* monoclinic Si3CO8 (space group #5): r2SCAN E_mix (ref. SiO2 and CO2, both P1) 45.87 meV atom⁻¹